Q: What does PET-OMat-S (machine-learned potential) give for Hf2MoMnAl2 (space group Amm2) (+2% biaxial strain in the (010) plane, other dimensions held)?
A: The energy relative to the unstrained cell is 12.40 meV/atom and the mean in-plane stress, positive in tension is 5.744 GPa.

Q: What does MS2 give for Zr2TiNbC2Si2 (space group Pmm2) (-0.8% biaxial strain in the (010) plane)?
A: The density of states within about 0.2 eV of the Fermi level is 0.464 states/eV per atom.